First-principles data

* silver scandium hafnium sulfide Ag₃Sc₃HfS₈ in #12: r2SCAN meta-GGA bulk modulus K 36 GPa
* lutetium iridium silicide LuIrSi in #62: r2SCAN meta-GGA bulk modulus K 168 GPa
* Y2RuIn8 in P4/mmm: r2SCAN meta-GGA bulk modulus K 72 GPa
* Sc3Cu2Ga in P-3m1: r2SCAN meta-GGA bulk modulus K 93 GPa